First-principles data

When ordered CaLaIr4As2.5P1.5 (space group Imm2) is calculated with OFR2 (remark: doubtful: it includes the strain energy of another functional's geometry), the enthalpy of formation is -0.74 eV atom⁻¹.